Simulation summary

Ta₁₀Ir₄Cu (space group P4₂/mnm) by r²SCAN -> formation energy -0.49 eV per atom
Y2Cu4As5 (space group I4/mmm), no spin by r2SCAN+rVV10 -> formation energy -0.68 eV per atom
FeSc₂Ga₂O₆N (space group P6₃mc) by r2SCAN+U -> formation energy -2.51 eV per atom
CaRhAs (space group P2₁3) by r2SCAN+rVV10 -> formation energy -0.93 eV per atom
NiZrN2 (space group Cmcm) by r²SCAN -> formation energy -1.00 eV per atom
Ge₂WO₇ (space group P2₁/c) by r2SCAN+rVV10 -> formation energy -2.03 eV per atom
LaBi₃O₆ (space group C2/c) by r2SCAN+rVV10 -> formation energy -1.95 eV per atom
CoMnFeCrN₄ (space group P4/nmm) by r²SCAN -> formation energy -0.27 eV per atom
CaAl2O4 (space group P63) by r²SCAN -> formation energy -3.31 eV per atom [experiment: CaAl2O4 (P21/c): formation enthalpy = -2327 kJ/mol (298 K)]
W₃SiN₆ (space group P-31m) by r²SCAN -> formation energy -0.69 eV per atom
CaZrO (space group P4/nmm) by r²SCAN -> formation energy -1.96 eV per atom
NaLaRu₄As₄ (space group Cmmm) by r²SCAN -> formation energy -0.66 eV per atom
MgTiNb₂ (space group Pm) by r²SCAN -> formation energy 0.02 eV per atom
Mg₂WSe₄ (space group P2₁/c) by r2SCAN+rVV10 -> formation energy -1.02 eV per atom
Pt₃AgO (space group P2/m) by r²SCAN -> formation energy -0.17 eV per atom
U₄Co₃Ni (space group Pmm2) by r²SCAN -> formation energy -0.04 eV per atom
ScTa₂Os₅B₂ (space group P4/mbm) by r²SCAN -> formation energy -0.42 eV per atom
Sc2OH4 (space group R3m) by r²SCAN -> formation energy -1.30 eV per atom
Li₃O (space group Fd-3m) by r²SCAN -> formation energy -1.35 eV per atom
Al3CO2 (space group P3), no spin by r2SCAN+rVV10 -> formation energy -1.84 eV per atom
SrO (strontium oxide) (space group P4/nmm) by r2SCANh -> formation energy -2.68 eV per atom [experiment: SrO (Fm-3m): formation enthalpy = -590.4 kJ/mol (298 K)]
LiCdIn3Bi4 (space group P-43m) by r2SCAN+rVV10 -> formation energy -0.12 eV per atom
Ru₄Si₅O₂₀ (space group C2) by r2SCAN+rVV10 -> formation energy -2.07 eV per atom
YGeO₃ (space group P2₁/c) by r²SCAN -> formation energy -2.79 eV per atom
Co3Al2B2 (space group Cmmm) by r²SCAN -> formation energy -0.34 eV per atom
Cu₂RuO₄ (space group P2/m) by r²SCAN -> formation energy -0.91 eV per atom
MgPdTe (space group F-43m) by r²SCAN -> formation energy -0.74 eV per atom
MoO (molybdenum monoxide) (space group P-3m1), no spin by r²SCAN -> formation energy -1.37 eV per atom
Ac₂NI₃ (space group Pbcn) by vdW-DF-cx -> formation energy -1.61 eV per atom
YReNSeF2 (space group P-1) by r2SCAN+rVV10 -> formation energy -2.32 eV per atom
La₂RuN₃ (space group Immm) by r²SCAN -> formation energy -1.11 eV per atom
Sr₃GeO₅ (space group P4/ncc), no spin by r²SCAN -> formation energy -2.79 eV per atom